- Hf2SnS4TeSe (space group Cm): r2SCAN meta-GGA (remark: doubtful: it includes the strain energy of another functional's geometry) E_mix (ref. Hf2SnS4Se2 and Hf2SnS4Te2, both Cm) -5.730 meV atom⁻¹